First-principles data

VLiI2F (P2/m) was studied in hybrid DFT (HSE06), where its total magnetic moment per atom equals 0.0 Bohr magnetons per atom.
Mn4GaAlB4 (Cmmm) was studied in WC, where its total magnetic moment per atom equals 0.1 Bohr magnetons per atom.
When Fe3O4 (Fd-3m) is measured, the saturation moment per atom is 0.586 μB (approximate). Within PBE+U, magnetite (Fe3O4) (Fd-3m) is found to have a total magnetic moment per atom of 0.6 Bohr magnetons per atom.
Within PBE+U, Cr2Mn5SbO12 (C2/m) is found to have a total magnetic moment per atom of 1.3 Bohr magnetons per atom.
SnNiPF (P4/mmm) (at a pressure of 12 GPa) was studied in LDA (VWN), where its total magnetic moment per atom equals 0.2 Bohr magnetons per atom.
Within PBE+U, Na2Co3TaO8 (P1) is found to have a total magnetic moment per atom of 0.0 Bohr magnetons per atom.
Within DFT (r2SCAN), Mn8CoNiO10 (P1) is found to have a total magnetic moment per atom of 0.2 Bohr magnetons per atom.
Within DFT (r2SCAN), Cs4V5O12 (P-3m1) is found to have a total magnetic moment per atom of 0.2 Bohr magnetons per atom.
Within DFT (r2SCAN), Cr3FeAs4 (P2/m) is found to have a total magnetic moment per atom of 1.3 Bohr magnetons per atom.
Ba2FeSnO6 (P4/mmm) was studied in DFT (PBEsol), where its total magnetic moment per atom equals 0.4 Bohr magnetons per atom.
Mg2VMn2O8 (Pmn21) was studied in DFT (r2SCAN), where its total magnetic moment per atom equals 0.5 Bohr magnetons per atom.
Within RPBE, Co3NiCu (R3m) is found to have a total magnetic moment per atom of 1.1 Bohr magnetons per atom.